Calculated properties

amorphous HfO2 with 6.7 OH per nm², then modified (OH replaced by Br: 0.8 per nm²), recoil ejection of HfBr from the surface, kick along the outward normal to the group HfBr as a whole, which has 6 Hf-O bonds to the surface and whose Hf lies 2.37 Å below the highest atom, 1.19 nm² cell at 0 K / r²SCAN molecular dynamics (remark: not checked against measurements; it probably comes clear as an ion, and the cost of making it neutral is counted; may be off, as the trajectory didn't conserve energy well; a learned potential made the glass) / residual outward E_trans of escaped HfBr(OH)4 (est., E_recoil = 15.79 eV) 0.70 eV